First-principles data

RbNaTeCl6 in P312, -2.4% uniaxial strain along [1-100] / r2SCAN meta-GGA / lowest Γ-point phonon frequency excluding acoustic modes (imaginary reported as negative): 21.44 cm-1 / mean electronic dielectric constant ε_∞: 2.771 / n_∞ (orientational average): 1.665